We ran rev-vdW-DF2 on the reaction CH2C(C)C(C)CH2* → 2 CH2CC* on Al/Ru-terminated RuAl(110) and found that its C–C distance at the transition state (breaking bond) is 2.41 angstrom, its transition-state imaginary-mode wavenumber with immobile slab atoms, sign dropped is 221 cm^-1, its net Bader charge of the adsorbate at the transition state is -1.69 e and its zero-point energy correction to the forward activation energy is -0.08 eV. We ran rev-vdW-DF2 on splitting of CH2CO* into co-products CH2* and CO* on the (100) face of rhodium and found that its C–C distance at the transition state (breaking bond) is 1.76 angstrom, its transition-state imaginary-mode wavenumber with immobile slab atoms, sign dropped is 385 cm^-1, its net Bader charge of the adsorbate at the transition state is -0.26 e and its zero-point energy correction to the forward activation energy is -0.06 eV. When splitting of CHCHCCHC* into co-products CHCCHC* and CH* on the (100) face of iridium is calculated with rev-vdW-DF2, the C–C distance at the transition state (breaking bond) is 2.03 angstrom, the transition-state imaginary-mode wavenumber with immobile slab atoms, sign dropped is 384 cm^-1, the net Bader charge of the adsorbate at the transition state is -0.76 e and the zero-point energy correction to the forward activation energy is -0.09 eV.